MoPd9Ag2 [P4/mmm, tetragonal], magnesium-for-silver substitution (Mg_Ag), 1 in 4 by PBEsol -> ΔE_sub -1.8 eV
FrNa2Bi [Pmmn, orthorhombic] by r2SCAN -> ΔEf -0.5 eV per atom
ZrSSe [Pmn2_1, orthorhombic], 2D form, 5 layers by LDA (remark: doubtful) -> electron affinity 5.5 eV
Nb8V2Mo, slab cut parallel to the (100) plane, about 8 Å thick (on the ordered crystal's own axes), with Ta for the outermost V by optB88-vdW -> density of states within about 0.2 eV of the Fermi energy 1.120 states/eV per atom
Au4SnGeSb2 [Imma] by HISS -> volume per atom 22 Å³/atom
YCu4Ga8 [C2/m, monoclinic], palladium-for-copper substitution (Pd_Cu), 1 in 8 by r2SCAN -> density of states within about 0.4 eV of the Fermi energy 0.271 states/eV per atom
Pb3S2Se [Cm, monoclinic], chlorine-for-selenium substitution (Cl_Se) (site 2 of 2), 1 in 6 by WC -> calculated maximum gap around the Fermi energy 0.365 eV, calculated HOMO-LUMO energy gap ΔEHL 0.000 eV
baria (BaO), slab cut parallel to the (10-10) plane, about 8 Å thick by rev-vdW-DF2 -> ionisation energy 3.0 eV